bcc W(110) roughened by 0.5 monolayer of its own atoms on random lattice sites, average of 2 samples, 114 Å² surface supercell by r2SCAN + Boltzmann transport (remark: this method missed its lab check) → 1 − p, with p the Fuchs specularity parameter (0 for specular reflection) 0.686, Δρ·d per surface, thick-film limit, averaged over current directions 9.98 μΩ cm nm, surface-scattering contribution to the resistivity–thickness product per surface, thick-film limit, current along [001] 12.88 μΩ cm nm, surface-scattering contribution to the resistivity–thickness product per surface, thick-film limit, current along [1$\bar{1}$0] 7.09 μΩ cm nm